Ir4Sb4TeSe3 in R3 was studied in r²SCAN, where its harmonic mean of the directional hole effective masses equals 0.374 m_e.

Within PBEsol, the potassium sodium copper oxide KNa2CuO2 in I4/mmm is found to have an ε(0) of 10.

Within PBEsol, MgSe (magnesium selenide) in P4_2/mnm (under biaxial strain of +1.6% in the (100) plane, other dimensions fixed) is found to have a lowest optical phonon frequency at Γ (imaginary shown as negative) of 32.24 cm⁻¹, a mean clamped-ion dielectric constant of 4.533 and a long-wavelength refractive index n∞ averaged over polarisation directions of 2.129. In experiments on unstrained MgSe (phase not stated), the refractive index is 2.44 (at 589 nm). In experiments on unstrained MgSe (rock-salt, Fm-3m), the electronic permittivity is 5.95.

intermetallic BaRhAl2 in R-3m was studied in r2SCAN-L, where its ΔEf equals -0.6 eV/atom.

Within r²SCAN, Sr2ScO3Cl in P4/nmm (+3% uniaxial deformation along [110], cell otherwise fixed) (remark: without LO-TO splitting) is found to have a top zone-centre optical mode of 659 cm⁻¹.

Within PET-OMat-S (machine-learned potential), K3MgCoBiO6 in C2 (remark: without LO-TO splitting) is found to have a top zone-centre optical mode of 507 cm⁻¹.

the hafnium manganese germanide HfMnGe in P-62m was studied in PET-OMat-S (machine-learned potential), where its ΔEf equals -0.5 eV/atom.

Ca2ZnNi2 in Immm (+1.6% biaxial strain in the (100) plane, other dimensions held) was studied in PBEsol, where its N(E) within ~0.2 eV of EF equals 0.522 states/eV per atom, its strain energy equals 4.008 meV/atom and its mean in-plane stress (negative in compression) equals 2.090 GPa.